First-principles data

## Cs2RbPtAu in P3m1
HSEsol results
V/N: 40.7 Å3/atom

## NaLi3MoO5 in P-1
DFT (r2SCAN) results
mass density: 3.75 g/cc
cohesive energy: 4.77 eV per atom

## LiFeP in Pnma
DFT (r2SCAN) results
formation enthalpy: -0.55 eV per atom

## rhombohedral potassium hexafluoroarsenate, compare: mixture
PBE against the same mixture results
formation energy from competing phases (GGA-PBE): -208 meV/atom

## Sr2CrWO6 in I4/m
r2SCAN+U results
maximum magnetic moment on an individual atom: 2.99 Bohr magnetons
magnetization: 0.00 T
energy by which FM order is favored over the best competing order: -15.9 meV per magnetic atom

## AgBa2BiO6 in R-3
DFT-PBE results
calculated electronic band gap: 0.00 eV

## ScCrV2O6 in C2/c
DFT-PBE results
V/N: 11.6 Å3/atom

## Sc2BeGa in Fm-3m
DFT (r2SCAN) results
mass density: 4.05 g/cc
cohesive energy: 4.05 eV per atom
DOS at E_F: 0.578 per eV per atom